DFT results

According to r²SCAN, SnSi₂CGe₂ [Cm] (ε_biax = +1.2% in the (001) plane) has an energy relative to the unstrained cell of 2.929 meV/atom and a mean in-plane stress, positive in tension of 2.170 GPa.